First-principles data

formula & symmetry & functional & remark & bulk modulus [GPa] \\
\hline
ordered Sn$_{0.2}$Si$_{0.8}$ & C2/m & GFN1-xTB (tight binding) & - & 80 \\
Co3NiCu2 & Cm & MACE-MPA-0 (machine-learned potential) & - & 179 \\
SiSn & Pmma & DFT-PBEsol & - & 60 \\
CoFeMn$_{2}$ & Pmm2 & DFT-PBE & doubtful & 291 \\
PdCoSi$_{2}$ & P4mm & PET-OMat-S (machine-learned potential) & - & 171 \\
HgPbSe$_{2}$ & P3m1 & PET-OMat-S+D3(BJ) (machine-learned potential) & - & 27 \\
TaPb$_{2}$RuO$_{6}$ & Fm$\bar{3}$m & SevenNet-l3i5 (machine-learned potential) & - & 177 \\
Sn$_{2}$CuAu & P$\bar{3}$m1 & PET-OMat-S (machine-learned potential) & - & 70 \\